Q: What does r2SCAN give for Na2AuP [C2/c]?
A: The κ_lat along the a axis at 300 K from the phonon Boltzmann equation in r2SCAN is 1.80 W/(m·K), the lattice thermal conductivity along the b axis at 300 K (BTE, r2SCAN) is 1.34 W/(m·K), the c-axis lattice thermal conductivity at 300 K from the Boltzmann transport equation with r2SCAN is 2.69 W/(m·K), the phonon mean free path at which the normalized cumulative κL reaches 0.5 (BTE with r2SCAN, T = 300 K) is 24.9 nm, the average lattice thermal conductivity κL at 300 K without isotope scattering (Boltzmann transport equation, r2SCAN) is 1.90 W/(m·K) and the 4-phonon to total scattering rate ratio for heat-carrying modes (phonon BTE, r2SCAN, 300 K) is 11.0 %.

Q: What does r2SCAN give for orthorhombic LuGaO3?
A: The κ_lat along the a axis at 300 K from the phonon Boltzmann equation in r2SCAN is 6.05 W/(m·K), the lattice thermal conductivity along the b axis at 300 K (BTE, r2SCAN) is 5.76 W/(m·K), the c-axis lattice thermal conductivity at 300 K from the Boltzmann transport equation with r2SCAN is 6.46 W/(m·K), the phonon mean free path at which the normalized cumulative κL reaches 0.5 (BTE with r2SCAN, T = 300 K) is 44.8 nm, the average lattice thermal conductivity κL at 300 K without isotope scattering (Boltzmann transport equation, r2SCAN) is 6.11 W/(m·K) and the 4-phonon to total scattering rate ratio for heat-carrying modes (phonon BTE, r2SCAN, 300 K) is 10.5 %.